DFT (LDA) run on trigonal InGa14Al9N15P9 (P31m, #157) finished: DOS near EF (about ±0.4 eV) = 0.076 states/eV per atom
BEEF-vdW run on trigonal Ta2NbB6 (P-31m, #162), zirconium-on-tantalum substitution, 1 in 6 finished: DOS near EF (about ±0.4 eV) = 0.317 states/eV per atom
rev-vdW-DF2 run on orthorhombic Ba2CuO3 (Immm, #71), tantalum-on-copper substitution, 1 in 5 finished: DOS near EF (about ±0.4 eV) = 0.153 states/eV per atom
HISS run on CaZrIr2 (P4/mmm) finished: DOS near EF (about ±0.4 eV) = 0.269 states/eV per atom
DFT-PBEsol run on rhombohedral Co4NiCu3 (R-3m, #166), neutral cobalt vacancy (next to 6 Co, 4 Cu and 2 Ni), 32-atom cell finished: DOS near EF (about ±0.4 eV) = 1.103 states/eV per atom, degree of spin polarisation around EF = -66.23 %, net spin magnetisation per cell = 26.17 Bohr magnetons, maximum local spin moment = 1.676 Bohr magnetons
DFT-PBEsol run on LaYSbO2 (I4mm), neutral La-on-Y antisite, 25-atom cell finished: DOS near EF (about ±0.4 eV) = 0.165 states/eV per atom
DFT-r2SCAN run on hexagonal HfNbN2 (P-6m2, #187), boron-on-nitrogen substitution (next to 3 Hf and 3 Nb), 1 in 24 finished: DOS near EF (about ±0.4 eV) = 0.271 states/eV per atom
HSE12 run on tetragonal Rh2AgSe4 (I41/amd, #141), neutral silver-on-rhodium antisite, 28-atom cell finished: DOS near EF (about ±0.4 eV) = 0.354 states/eV per atom
r2SCAN+D3(BJ) run on tetragonal SnGe4C (I-4m2, #119), gallium-on-germanium substitution (next to 2 Ge and 2 Sn), 1 in 20 finished: DOS near EF (about ±0.4 eV) = 0.135 states/eV per atom
DFT-PBEsol run on Mn3V2PtC2 (Cm) finished: DOS near EF (about ±0.4 eV) = 0.895 states/eV per atom, degree of spin polarisation around EF = 2.42 %, modulus of rigidity (Hill average) = 142.6 GPa, Hill-averaged Young's modulus = 364.2 GPa, maximum local spin moment = 0.763 Bohr magnetons, Poisson's ratio (Voigt–Reuss–Hill average) = 0.277
DFT-PBEsol run on monoclinic Y4AuGaO (P21/m, #11), neutral gold-on-gallium antisite, 28-atom cell finished: DOS near EF (about ±0.4 eV) = 0.584 states/eV per atom
r2SCAN-L run on triclinic Ti2TaAl9 (P-1, #2) finished: DOS near EF (about ±0.4 eV) = 0.350 states/eV per atom